According to r²SCAN, the neutral As vacancy in CaSnAs2O8 (space group C2/m) (pure-element reservoirs, 48-atom supercell) has a formation energy of 8.45 eV.
At the r²SCAN level, a neutral Re antisite on the Zr site in a sheet of ZrReS4 (pure-element reservoirs, 36-atom supercell) shows a formation energy of 2.22 eV.
At the HSE06 level, a neutral Pd-on-Cu antisite in Ca2Pd2Cu (space group Immm) (30-atom cell, from the pure elements) (remark: doubtful: it includes the strain energy of another functional's geometry) shows a formation energy of -0.58 eV.
According to MS0, a neutral Ga antisite on the As site (site 3 of 4) in Ga6AlAs7 (space group Imm2) (pure-element reservoirs, 28-atom supercell) (remark: doubtful: it includes the strain energy of another functional's geometry) has a formation energy of 2.26 eV.
According to r²SCAN, the neutral Al vacancy (next to 1 Cu and 3 Pt) in PtCuAl4 (space group C2/m) (pure-element reservoirs, 36-atom supercell) (remark: doubtful) has a formation energy of 2.37 eV.
At the r2SCAN+SOC level, a neutral Ta-on-W antisite in Ta3W2N5 (space group P-6m2) (40-atom cell, from the pure elements) (remark: doubtful: the cell isn't fully relaxed) shows a formation energy of -2.74 eV.
At the PET-OMat-S (machine-learned potential) level, a neutral Sn antisite on the Sb site in Ag2SnSbTe4 (space group P2/m) (pure-element reservoirs, 32-atom supercell) shows a formation energy of -0.39 eV.
According to r2SCAN+SOC, a neutral Rh antisite on the Au site in NbRhAu (space group I4mm) (pure-element reservoirs, 27-atom supercell) (remark: doubtful: it includes the strain energy of another functional's geometry) has a formation energy of -0.21 eV.
At the PBEsol level, a neutral F interstitial in double perovskite Rb2NaInF6 (pure-element reservoirs, 30-atom supercell) shows a formation energy of 0.67 eV.
According to LDA, a neutral Te antisite on the Zn site (next to 1 S and 3 Te) in ordered ZnS0.125Se0.125Te0.75 (space group Pmm2) (pure-element reservoirs, 32-atom supercell) (remark: doubtful: it includes the strain energy of another functional's geometry) has a formation energy of 2.50 eV.
At the HSE06 level, the neutral N vacancy (site 3 of 3) in Hf5TiN5 (space group C2/m) (pure-element reservoirs, 33-atom supercell) (remark: doubtful: it includes the strain energy of another functional's geometry) shows a formation energy of 3.61 eV.
At the r²SCAN level, the neutral N vacancy (site 1 of 8) in Y3Sc5N8 (space group Pm) (pure-element reservoirs, 32-atom supercell) shows a formation energy of 3.81 eV.
According to MACE-MPA-0 (machine-learned potential), a neutral In interstitial in CsK2InCl6 (space group R3) (pure-element reservoirs, 40-atom supercell) has a formation energy of 0.00 eV.
According to HSE06, a neutral As vacancy (3-fold site) in LaAs5 (space group P21/m) (36-atom cell, As-rich) (remark: doubtful: it includes the strain energy of another functional's geometry) has a formation energy of 0.67 eV.
At the PET-OMat-S (machine-learned potential) level, the neutral S vacancy (site 3 of 4) in HgZn2S3 (space group Pmm2) (pure-element reservoirs, 48-atom supercell) shows a formation energy of 1.64 eV.
At the HSE06 level, the neutral Ge vacancy (next to 4 Ge) in ordered Sn0.375Ge0.625 (space group P-4m2) (32-atom supercell, Sn-rich conditions) (remark: doubtful: it includes the strain energy of another functional's geometry) shows a formation energy of 2.97 eV.
At the PBEsol level, a neutral Zn-on-Fe antisite in Fe2ZnAl (space group P4/mmm) (32-atom cell, from the pure elements) shows a formation energy of 0.26 eV.
According to r²SCAN, a neutral Cu antisite on the Si site in LaCu2GeSi (space group I4mm) (pure-element reservoirs, 25-atom supercell) has a formation energy of 1.40 eV.
According to BEEF-vdW, the neutral H vacancy (1-fold site) in Sr2PtH4 (space group I4/mmm) (pure-element reservoirs, 35-atom supercell) (remark: doubtful: it includes the strain energy of another functional's geometry) has a formation energy of 1.42 eV.
At the PBEsol level, a neutral Ga-on-Mn antisite in MnCo4Ga3 (space group Pmmm) (32-atom cell, from the pure elements) shows a formation energy of -0.71 eV.
According to SevenNet-0 (machine-learned potential), the neutral Ge vacancy in natisite-type Na2TiGeO5 (pure-element reservoirs, 36-atom supercell) has a formation energy of 11.05 eV.
According to r²SCAN, the neutral Fe vacancy (site 6 of 6) in MnFe14Ge (space group Cmmm) (pure-element reservoirs, 32-atom supercell) has a formation energy of 1.73 eV.
At the PET-MAD-S 1.6 (machine-learned potential) level, a neutral S interstitial in Pb4SnS4Se (space group Cm) (pure-element reservoirs, 30-atom supercell) shows a formation energy of 1.23 eV.
At the HSE06+D3(BJ) level, a neutral Cu interstitial in Ga8Te3Se5 (space group Cm) (32-atom cell, from the pure elements) (remark: doubtful: it includes the strain energy of another functional's geometry) shows a formation energy of 1.77 eV.
At the mBEEF level, a neutral N antisite on the C site (site 4 of 6) in Ti5Nb2C6N (space group P1) (pure-element reservoirs, 28-atom supercell) (remark: doubtful: it includes the strain energy of another functional's geometry) shows a formation energy of -1.51 eV.
At the LDA level, the neutral N vacancy (site 6 of 8) in ordered Sc0.125In0.125Al0.75N (space group P3m1) (pure-element reservoirs, 64-atom supercell) (remark: doubtful: it includes the strain energy of another functional's geometry) shows a formation energy of 5.74 eV.
According to vdW-DF3-opt1, the neutral S vacancy in Li5PS (space group P4/mmm) (pure-element reservoirs, 56-atom supercell) (remark: doubtful: it includes the strain energy of another functional's geometry) has a formation energy of 4.78 eV.
According to PET-MAD-S 1.6 (machine-learned potential), a neutral Pt interstitial in Mg12PtIn3 (space group P4/mmm) (32-atom cell, from the pure elements) has a formation energy of -0.73 eV.
According to HSE06, a neutral Ga vacancy (site 5 of 5) in In2Ga5Sb7 (space group P1) (28-atom cell, from the pure elements) (remark: doubtful: it includes the strain energy of another functional's geometry) has a formation energy of 2.96 eV.
At the N12 level, a neutral B interstitial defect in Ta5WAl2C4 (space group P-3m1) (pure-element reservoirs, 48-atom supercell) (remark: doubtful: it includes the strain energy of another functional's geometry) shows a formation energy of 2.00 eV.
According to PBEsol, the neutral Ga vacancy (site 3 of 4) in InGa4Al2As7 (space group R3m) (pure-element reservoirs, 42-atom supercell) (remark: doubtful) has a formation energy of 3.21 eV.
At the r²SCAN level, a neutral Ge vacancy (site 1 of 4) in Sn3Ge4Se2Te5 (space group Cm) (42-atom cell, from the pure elements) shows a formation energy of 0.07 eV.